First-principles data

When the Mössbauer signal from 99Ru nuclei in AlRu2Si in Fm-3m is calculated with r²SCAN, the isomeric shift of ruthenium referred to Ru metal is -0.43 mm/s and the eQV_zz(Ru) is 0.00 mm/s. We ran r²SCAN on the Mössbauer signal from 99Ru nuclei in RuTmSi in Pnma and found that its isomeric shift of ruthenium referred to Ru metal is -0.21 mm/s, its eQV_zz(Ru) is 0.46 mm/s, its Vzz(Ru) is 5.90 ×10²¹ V/m² and its (Vxx − Vyy)/Vzz at the Ru site is 0.28. We ran r²SCAN on the Mössbauer signal from 99Ru nuclei in GaRu2La5 in I4/mcm and found that its isomeric shift of ruthenium referred to Ru metal is 0.19 mm/s, its eQV_zz(Ru) is -0.27 mm/s, its Vzz(Ru) is -3.51 ×10²¹ V/m² and its (Vxx − Vyy)/Vzz at the Ru site is 0.20. When the 99Ru Mössbauer spectrum of La2RuAgZn in P21/m is calculated with r²SCAN, the isomeric shift of ruthenium referred to Ru metal is 0.06 mm/s, the eQV_zz(Ru) is -1.19 mm/s, the Vzz(Ru) is -15.4 ×10²¹ V/m² and the (Vxx − Vyy)/Vzz at the Ru site is 0.19. We ran r²SCAN on the Mössbauer signal from 99Ru nuclei in RhRuLa3 in P2_1/c and found that its isomeric shift of ruthenium referred to Ru metal is 0.07 mm/s, its eQV_zz(Ru) is -0.76 mm/s, its Vzz(Ru) is -9.83 ×10²¹ V/m² and its (Vxx − Vyy)/Vzz at the Ru site is 0.54. We ran r²SCAN on the Mössbauer signal from 99Ru nuclei in SnPdRu2Sc4 in R-3m and found that its isomeric shift of ruthenium referred to Ru metal is -0.08 mm/s, its eQV_zz(Ru) is -0.05 mm/s, its Vzz(Ru) is -0.62 ×10²¹ V/m² and its (Vxx − Vyy)/Vzz at the Ru site is 0.00. When the Mössbauer signal from 99Ru nuclei in C40H24F4N2O8Ru2 in P-1 is calculated with r2SCAN+rVV10, the isomeric shift of ruthenium referred to Ru metal is -0.49 mm/s, the eQV_zz(Ru) is 0.31 mm/s, the Vzz(Ru) is 3.97 ×10²¹ V/m² and the (Vxx − Vyy)/Vzz at the Ru site is 0.27. We ran r²SCAN on the Mössbauer signal from 99Ru nuclei in TlRuAcH6 in P3m1 and found that its isomeric shift of ruthenium referred to Ru metal is -0.22 mm/s, its eQV_zz(Ru) is -0.32 mm/s, its Vzz(Ru) is -4.10 ×10²¹ V/m² and its (Vxx − Vyy)/Vzz at the Ru site is 0.00. When the Mössbauer signal from 99Ru nuclei in RuNb11 in Immm is calculated with r²SCAN, the isomeric shift of ruthenium referred to Ru metal is 0.05 mm/s, the eQV_zz(Ru) is 0.09 mm/s, the Vzz(Ru) is 1.18 ×10²¹ V/m² and the (Vxx − Vyy)/Vzz at the Ru site is 0.15. We ran r²SCAN on the Mössbauer signal from 99Ru nuclei in RuNiLi4O6 in C2 and found that its isomeric shift of ruthenium referred to Ru metal is 0.10 mm/s, its eQV_zz(Ru) is 0.23 mm/s, its Vzz(Ru) is 2.94 ×10²¹ V/m² and its (Vxx − Vyy)/Vzz at the Ru site is 0.56. We ran r²SCAN on the 99Ru Mössbauer spectrum of SrLaRu2Si2 in P4mm and found that its isomeric shift of ruthenium referred to Ru metal is -0.28 mm/s, its eQV_zz(Ru) is 0.53 mm/s, its Vzz(Ru) is 6.91 ×10²¹ V/m² and its (Vxx − Vyy)/Vzz at the Ru site is 0.21. When the Mössbauer signal from 99Ru nuclei in Ru2CoHf3 in P4/mmm is calculated with r²SCAN, the isomeric shift of ruthenium referred to Ru metal is -0.05 mm/s, the eQV_zz(Ru) is 0.06 mm/s, the Vzz(Ru) is 0.75 ×10²¹ V/m² and the (Vxx − Vyy)/Vzz at the Ru site is 0.00. When the Mössbauer signal from 99Ru nuclei in AlRuMnV in F-43m is calculated with r²SCAN, the isomeric shift of ruthenium referred to Ru metal is -0.10 mm/s and the eQV_zz(Ru) is 0.00 mm/s. When the Mössbauer signal from 99Ru nuclei in Ru2Mg2Si in P4/mbm is calculated with r²SCAN, the isomeric shift of ruthenium referred to Ru metal is -0.25 mm/s, the eQV_zz(Ru) is -0.39 mm/s, the Vzz(Ru) is -5.03 ×10²¹ V/m² and the (Vxx − Vyy)/Vzz at the Ru site is 0.55. We ran r²SCAN on the 99Ru Mössbauer spectrum of La12Ru6Sn in Im-3 and found that its isomeric shift of ruthenium referred to Ru metal is 0.04 mm/s, its eQV_zz(Ru) is 0.47 mm/s, its Vzz(Ru) is 6.06 ×10²¹ V/m² and its (Vxx − Vyy)/Vzz at the Ru site is 0.81. When the 99Ru Mössbauer spectrum of MnNiRuZn in P4mm is calculated with r²SCAN, the isomeric shift of ruthenium referred to Ru metal is -0.25 mm/s, the eQV_zz(Ru) is -0.19 mm/s, the Vzz(Ru) is -2.39 ×10²¹ V/m² and the (Vxx − Vyy)/Vzz at the Ru site is 0.00. We ran r²SCAN on the Mössbauer signal from 99Ru nuclei in PtRu2Hf3 in P4/mmm and found that its isomeric shift of ruthenium referred to Ru metal is -0.06 mm/s, its eQV_zz(Ru) is 0.16 mm/s, its Vzz(Ru) is 2.10 ×10²¹ V/m² and its (Vxx − Vyy)/Vzz at the Ru site is 0.00. When the 99Ru Mössbauer spectrum of PaRu3 in Pm-3m is calculated with r²SCAN, the isomeric shift of ruthenium referred to Ru metal is -0.05 mm/s, the eQV_zz(Ru) is -0.74 mm/s, the Vzz(Ru) is -9.56 ×10²¹ V/m² and the (Vxx − Vyy)/Vzz at the Ru site is 0.00. We ran r²SCAN on the Mössbauer signal from 99Ru nuclei in RuRh3Sr8O16 in I-4 and found that its isomeric shift of ruthenium referred to Ru metal is -0.04 mm/s, its eQV_zz(Ru) is 0.06 mm/s, its Vzz(Ru) is 0.82 ×10²¹ V/m² and its (Vxx − Vyy)/Vzz at the Ru site is 0.00. We ran r²SCAN on the Mössbauer signal from 99Ru nuclei in RuLa2Sr in R-3m and found that its isomeric shift of ruthenium referred to Ru metal is 0.39 mm/s, its eQV_zz(Ru) is -0.20 mm/s, its Vzz(Ru) is -2.58 ×10²¹ V/m² and its (Vxx − Vyy)/Vzz at the Ru site is 0.00. We ran r²SCAN on the 99Ru Mössbauer spectrum of Nb2RuSi2 in P4/mbm and found that its isomeric shift of ruthenium referred to Ru metal is -0.24 mm/s, its eQV_zz(Ru) is -0.05 mm/s, its Vzz(Ru) is -0.65 ×10²¹ V/m² and its (Vxx − Vyy)/Vzz at the Ru site is 0.00. We ran r²SCAN on the Mössbauer signal from 99Ru nuclei in Ru3Sc3GeSi2 in P-62m and found that its isomeric shift of ruthenium referred to Ru metal is -0.34 mm/s, its eQV_zz(Ru) is 0.72 mm/s, its Vzz(Ru) is 9.34 ×10²¹ V/m² and its (Vxx − Vyy)/Vzz at the Ru site is 0.43. When the Mössbauer signal from 99Ru nuclei in RuSr3O6 in P2_1/c is calculated with r²SCAN, the isomeric shift of ruthenium referred to Ru metal is 0.32 mm/s, the eQV_zz(Ru) is -0.76 mm/s, the Vzz(Ru) is -9.79 ×10²¹ V/m² and the (Vxx − Vyy)/Vzz at the Ru site is 0.07. We ran r²SCAN on the 99Ru Mössbauer spectrum of W2RuIr5 in Amm2 and found that its isomeric shift of ruthenium referred to Ru metal is -0.13 mm/s, its eQV_zz(Ru) is -0.25 mm/s, its Vzz(Ru) is -3.28 ×10²¹ V/m² and its (Vxx − Vyy)/Vzz at the Ru site is 0.37.